DFT results

Q: What does PBEsol give for CaLa2Li3 (P4/mmm)?
A: The formation energy per atom is 0.13 eV per atom.

Task: estimate the r2SCAN result for SrCr2F6 (P-31m).
Answer: formation energy per atom -3.08 eV per atom

Q: What does r2SCAN give for CsPSSe2 (Immm)?
A: The formation energy per atom is -0.74 eV per atom.

Task: estimate the r2SCAN result for Sb2SO6 (C2/c).
Answer: formation energy per atom -1.38 eV per atom

Q: What does PET-OMat-S (machine-learned potential) give for RhBaGeSi2 (I4mm)?
A: The formation energy per atom is -0.52 eV per atom.

Task: estimate the PBEsol result for Cd4Hg2S3Se3 (P3m1).
Answer: formation energy per atom -0.46 eV per atom

Task: estimate the PBEsol result for Sn4Fe (I4/mmm).
Answer: formation energy per atom -0.01 eV per atom

Q: What does MS2 give for GaInNAs (Pmn21) (remark: doubtful: it includes the strain energy of another functional's geometry)?
A: The formation energy per atom is -0.08 eV per atom.